With r²SCAN linear response, we obtain for orthorhombic La2Co3 [No. 64] (transition: Néel) a linear-response MFA antiferromagnetic transition temperature T_N of 1401 K, a Curie-Weiss temperature from linear response of 1101 K, an energy width of the spin-wave dispersion from a linear-response (LR) calculation of 925 meV and a spin-wave speed c from linear-response exchange parameters of 60.4 km/s.